Computed values

According to optB88-vdW, monoclinic PtS2F2 (space group C2/m) (at p = 4.5 GPa) has a mean atomic volume of 16.8 Å³/atom.

At the PBEsol level, trigonal Al3PAsSb (space group P3m1) shows a mean atomic volume of 24.1 Å³/atom.

At the PBEsol level, NiAg2CuO4 (space group P2/m) (remark: doubtful) shows a mean atomic volume of 11.4 Å³/atom.

At the WC level, Y2BiO2 (space group I4/mmm) shows a mean atomic volume of 19.8 Å³/atom.